Calculated properties

With HSE06-D3(BJ)//r2SCAN+rVV10, we obtain for the reaction C6H6N* + H* → aniline at a full inhibitor layer of aniline (bound by aniline + NH2* → C6H6N* + NH3; 3.8 per nm²) on aminated (001) facet of monoclinic HfO2 with bridge sites occupied by NH2 at 3.8 groups/nm² and OH at 3.8 groups/nm² (1.06 nm² surface unit cell) (remark: r2SCAN+rVV10 missed its lab check on layers' densities and losses; the slab has a lower form) an energy barrier to reaction of 0.90 eV, a reaction energy before product desorption of 0.10 eV, a reaction energy including product desorption of 1.88 eV and a byproduct desorption energy, E_des of 1.78 eV.
With transition-state theory on r2SCAN+rVV10, we obtain for the reaction [C4H9S]* + TaCl5 → Cl* + [C4H9S]TaCl4 at a full inhibitor layer of butanethiol (bound by BuSH → C4H9S* + ½ H2; 6.1 per nm²) on clean W(110) surface (10 Pa gas pressure, 1.48 nm² cell) (remark: not checked against measurements; from a constrained structure, not a true saddle; the final products' energy is unknown; with estimated vibrations) a lg(r_net / s⁻¹) per site, competing pathways excluded, T = 250 °C of -28.8, a lg(r_net / s⁻¹) per site, competing pathways excluded, T = 400 °C of -22.6 and a lg(r_net / s⁻¹) per site, competing pathways excluded, T = 550 °C of -18.6.